First-principles data

Compound  System  Theory  Remark  Result
amorphous indium gallium zinc oxide with an atomic ratio of In:Ga:Zn = 1:4:1  O atom (bonded to 3 Ga; 1.77 Å from the defect) at an O vacancy (charge +2; the missing O was bonded to 3 Ga; nearest metals Ga at 2.4 Å, Ga at 2.8 Å, Ga at 2.9 Å, Ga at 3.2 Å and Ga at 3.3 Å)  LAK on r²SCAN geometries  such values missed their lab check; a learned potential made the glass; includes a lasting rearrangement of the glass  C_Q (e²qQ/h) of ¹⁷O 3.75 MHz
bilayer of H-WSeTe (Se-W-Te from the bottom) midway between AbA BcB and AbA CaC stacking  site letters run upward through the stack, cations lowercase and anions uppercase  optB86b-vdW  not checked against measurements  change in electrostatic potential from the bottom vacuum to the top vacuum 1258.7 mV
bare (110)-oriented Mo  band of the antisymmetric Mo-N stretch of NH bonded to three Mo (the lower in wavenumber of 2 such; one mode per cell) at the reacting site after the step NH2* → NH* + H* (earlier: NH2 is adsorbed alone), lateral cell size 1.1 nm²  r²SCAN+rVV10  the product may have lower forms  mean internuclear distance r of the bonds taking part in the stretch 2.118 Å; axial component of the bond's Cartesian interatomic force constant 7.0 eV/Å²
reaction RhF6* + Al* → RhF5* + AlF* on Rh(111) precovered with 11.9 Al per nm²  simulation cell of 1.01 nm² in the surface plane  harmonic transition-state theory on r²SCAN+rVV10//rev-vdW-DF2  the same calculation in rev-vdW-DF2 missed its lab check on clean surfaces' barriers; it may split as it lands; the surface itself rearranges; the layer rearranges into a higher form than its reference, and a lower one may exist; the search may have missed a lower arrangement of the layer; the saddle is mainly another motion than the bond's breaking; the slab's lower magnetic state isn't used; may be too fast, as any rise to the separated fragments isn't counted; further bonds break past the saddle  log₁₀(k1/s⁻¹), forward step, per site with θ = 1 for each adsorbed reactant, T = 200 °C 6.8; log₁₀(k1/s⁻¹), forward step, per site with θ = 1 for each adsorbed reactant, T = 300 °C 7.8; log₁₀(k1/s⁻¹), forward step, per site with θ = 1 for each adsorbed reactant, T = 400 °C 8.5